Simulation summary

r2SCAN run on ordered Mg₀.₃₇₅Cd₀.₆₂₅S in #160, neutral magnesium-on-cadmium antisite (site 2 of 5), 48-atom cell, from the pure elements finished: E_f = -1.73 eV
r2SCAN+SOC run on Zr₆RhSn in #200, neutral zirconium-on-tin antisite, 32-atom cell, from the pure elements finished: E_f = 2.09 eV
PBEsol run on SrAl2As2 in R-3m, neutral Al interstitial, 35-atom cell, from the pure elements finished: E_f = 1.91 eV
LDA run on AgAsO3 in R-3, neutral As interstitial, 30-atom cell, from the pure elements (remark: doubtful: it includes the strain energy of another functional's geometry) finished: E_f = 2.04 eV
r2SCAN+SOC run on La₂ScTe₂S₂ in #139, neutral nitrogen interstitial, 35-atom cell, from the pure elements (remark: doubtful: it includes the strain energy of another functional's geometry) finished: E_f = -2.18 eV
PBEsol run on CoPd₆Zn in #123, neutral vacant cobalt site, 32-atom cell, from the pure elements finished: E_f = 1.16 eV
MACE-MPA-0 (machine-learned potential) run on rock-salt KH, neutral copper interstitial, 32-atom cell, H-rich finished: E_f = 1.20 eV
r2SCAN+D3(BJ) run on Sb3AsTe3 in C2/m, neutral Sb vacancy (site 2 of 3), 42-atom cell, from the pure elements finished: E_f = 0.73 eV
PBEsol run on V2Pd2C in R-3m, neutral B interstitial, 35-atom cell, from the pure elements finished: E_f = -0.25 eV
PBEsol run on MgY₄AuZn₂ in #166, neutral yttrium-on-magnesium antisite, 32-atom cell, from the pure elements finished: E_f = 1.20 eV
optB88-vdW run on CaZnIn in #62, neutral vacant calcium site, 24-atom cell, from the pure elements (remark: doubtful: it includes the strain energy of another functional's geometry) finished: E_f = 2.17 eV
PBEsol run on Sc₃PdGa₅ in #157, neutral vacant scandium site, 27-atom cell, from the pure elements finished: E_f = 3.33 eV
LDA run on Ca₅Mg in #123, neutral vacant calcium site (site 3 of 3), 24-atom cell, Ca-rich finished: E_f = 1.24 eV
PBEsol run on BaIrNiAs₂ in #119, neutral vacant nickel site, 25-atom cell, from the pure elements finished: E_f = 0.67 eV
PBEsol run on ordered InAs₀.₂Sb₀.₈ in #8, neutral vacant antimony site (site 2 of 4), 30-atom cell, from the pure elements (remark: doubtful) finished: E_f = 2.13 eV
LDA run on cubic perovskite CsMnCl₃, neutral chlorine-on-manganese antisite, 30-atom cell, from the pure elements (remark: doubtful: it includes the strain energy of another functional's geometry) finished: E_f = 2.00 eV
AM05 run on LaAsS in #62, neutral arsenic-on-sulfur antisite, 48-atom cell, from the pure elements (remark: doubtful: it includes the strain energy of another functional's geometry) finished: E_f = 2.78 eV
LDA run on Ca₂Ni₃GaGe₄ in #115, neutral vacant nickel site (4-fold site), 30-atom cell, from the pure elements (remark: doubtful: it includes the strain energy of another functional's geometry) finished: E_f = 0.52 eV
PBEsol run on Ga₃B₅N₄As₄ in #8, neutral arsenic-on-boron antisite (site 1 of 5), 32-atom cell, from the pure elements (remark: doubtful) finished: E_f = 3.89 eV
r2SCAN+SOC run on TaNb₄Si₃ in #15, neutral niobium-on-tantalum antisite, 32-atom cell, from the pure elements (remark: doubtful: it includes the strain energy of another functional's geometry) finished: E_f = -0.09 eV
r2SCAN+rVV10 run on TaW₃Se₅Te₃ in #156, neutral vacant tellurium site (site 1 of 3), 48-atom cell, from the pure elements finished: E_f = 2.61 eV
r2SCAN+D3(BJ) run on HfAsO₄F in #12, neutral vacant arsenic site, 28-atom cell, from the pure elements (remark: doubtful: it includes the strain energy of another functional's geometry) finished: E_f = 9.87 eV
PBEsol run on RbMnAs in #129, neutral arsenic-on-manganese antisite, 24-atom cell, from the pure elements finished: E_f = 1.28 eV
PBEsol run on MgPt₁₂Ga₃ in #123, neutral vacant gallium site (site 1 of 2), 32-atom cell, from the pure elements finished: E_f = 2.89 eV
PBEsol run on Sc2WBiO8 in Cmmm, neutral Sc vacancy, 24-atom cell, from the pure elements finished: E_f = 12.67 eV
PBEsol run on ordered ScGa₂.₅Al₀.₅ in #55, neutral gallium-on-aluminum antisite, 32-atom cell, from the pure elements finished: E_f = -0.06 eV
MACE-MPA-0 (machine-learned potential) run on MgNi₂In in #123, neutral vacant nickel site, 32-atom cell, from the pure elements finished: E_f = 0.24 eV
LDA run on ordered Cd₀.₂₅Zn₀.₇₅S₀.₂₅Te₀.₇₅ in #6, neutral sulfur-on-tellurium antisite (site 1 of 3), 32-atom cell, from the pure elements (remark: doubtful: it includes the strain energy of another functional's geometry) finished: E_f = -0.61 eV
r2SCAN+SOC run on BaScAuS₃ in #11, neutral vacant gold site, 48-atom cell, from the pure elements (remark: doubtful: it includes the strain energy of another functional's geometry) finished: E_f = -0.66 eV
r2SCAN run on HgSnS in #2, neutral interstitial sulfur, 36-atom cell, from the pure elements (remark: doubtful: it includes the strain energy of another functional's geometry) finished: E_f = 0.26 eV
HSE06 run on Mg2HfZrRh4 in P4/mmm, neutral Mg vacancy (site 1 of 2), 32-atom cell, from the pure elements (remark: doubtful: it includes the strain energy of another functional's geometry) finished: E_f = 2.84 eV
HSE06 run on Sc₅InAl₂ in #140, neutral vacant scandium site (12-fold site), 32-atom cell, from the pure elements (remark: doubtful: it includes the strain energy of another functional's geometry) finished: E_f = 2.34 eV